DFT results

When cubic perovskite BaNbO3 [Pm-3m] is calculated with DFT-HSE06, the average DOS within approximately ±0.2 eV of the Fermi level is 0.210 states/eV per atom.
We ran OFR2 on MoPd [Pmma] and found that its average DOS within approximately ±0.2 eV of the Fermi level is 0.794 states/eV per atom and its average Fermi velocity is 3.701 10⁵ m/s.
When Cu2HfP2 [P-3m1] is calculated with TPSS, the average DOS within approximately ±0.2 eV of the Fermi level is 0.126 states/eV per atom.
When FeB-type HfSi is calculated with HSE12s, the average DOS within approximately ±0.2 eV of the Fermi level is 0.178 states/eV per atom.
We ran AM05+SOC on Sc4P3S [Cmmm] and found that its average DOS within approximately ±0.2 eV of the Fermi level is 0.224 states/eV per atom.
When Ta2AuAl [I4/mmm] is calculated with SOGGA, the average DOS within approximately ±0.2 eV of the Fermi level is 0.608 states/eV per atom, the average Fermi velocity is 4.405 10⁵ m/s, the directionally averaged bare plasma frequency is 5.374 eV, the in-plane Drude plasma frequency is 5.974 eV, the direction-averaged ρλ is 11.64 10⁻¹⁶ Ω m² and the basal-plane ρλ is 9.806 10⁻¹⁶ Ω m².
When W2AgRh [Pmm2] (using the W2IrRh cell parameters) is calculated with DFT-r2SCAN, the average DOS within approximately ±0.2 eV of the Fermi level is 0.609 states/eV per atom, the average Fermi velocity is 4.304 10⁵ m/s, the directionally averaged bare plasma frequency is 5.033 eV and the direction-averaged ρλ is 9.923 10⁻¹⁶ Ω m².
When PtZn3 [P-6m2] is calculated with DFT (LDA), the average DOS within approximately ±0.2 eV of the Fermi level is 0.371 states/eV per atom and the average Fermi velocity is 7.508 10⁵ m/s.